First-principles data

DFT-r2SCAN run on glassy InGaZnO4, Ga atom (bonded to 5 O; to 4 O without the defect; 3.90 Å from the defect) at interstitial H (charge -1; as H on metal; nearest metals Ga at 1.7 Å, Zn at 1.8 Å, Ga at 2.9 Å, Zn at 2.9 Å and Ga at 3.2 Å) (remark: such values missed their lab check; a learned potential made the glass; usually not the lowest form at this charge) finished: ⁷¹Ga C_Q = 26.6 MHz, electric field gradient asymmetry parameter = 0.41
r2SCAN with semicore states run on glassy Ga2O3, Ga atom (bonded to 5 O at 1.92 to 1.99 Å), defect-free, melt-quenched sample 3 (remark: such values missed their lab check; a learned potential made the glass) finished: ⁷¹Ga C_Q = 22.4 MHz
DFT-r2SCAN run on amorphous In-Ga-Zn-O (In:Ga:Zn = 2:2:1), Ga atom (bonded to 4 O at 1.82 to 1.91 Å) (the lower in coupling of 2 such), defect-free, melt-quenched sample 6 (remark: such values missed their lab check; a learned potential made the glass) finished: ⁷¹Ga C_Q = 18.6 MHz, electric field gradient asymmetry parameter = 0.73
LAK on r2SCAN geometries run on amorphous In-Ga-Zn-O (In:Ga:Zn = 1:2:1), Ga atom (bonded to 4 O; 3.42 Å from the defect) at an O vacancy holding one H (charge +1; as H on metal; the missing O was bonded to 3 In and 1 Ga; nearest metals In at 1.9 Å, In at 2.5 Å, In at 2.6 Å, Ga at 2.7 Å and Zn at 3.0 Å) (remark: such values missed their lab check; a learned potential made the glass; includes a lasting rearrangement of the glass; the sign means little, as η is near 1) finished: ⁷¹Ga C_Q = -11.8 MHz
DFT-r2SCAN run on amorphous GaZnO_x (Ga/Zn = 1/1), Ga atom (bonded to 4 O; 3.66 Å from the defect) at an O vacancy holding one H (charge +1; as H on metal; the missing O was bonded to 1 Ga and 3 Zn; nearest metals Zn at 1.7 Å, Zn at 1.8 Å, Zn at 2.6 Å, Ga at 3.2 Å and Ga at 3.2 Å) (remark: such values missed their lab check; a learned potential made the glass; includes a lasting rearrangement of the glass) finished: ⁷¹Ga C_Q = 15.1 MHz, electric field gradient asymmetry parameter = 0.38
HSE06 on r2SCAN geometries run on amorphous In-Ga-Zn-O (In:Ga:Zn = 1:3:2), Ga atom (bonded to 4 O; 3.15 Å from the defect) at an O vacancy holding two H (charge 0; as two H on metals; the missing O was bonded to 2 Ga and 1 Zn; nearest metals Ga at 1.9 Å, Ga at 2.0 Å, Zn at 2.2 Å, Ga at 3.1 Å and Ga at 3.2 Å) (remark: such values missed their lab check; a learned potential made the glass) finished: ⁷¹Ga C_Q = -9.6 MHz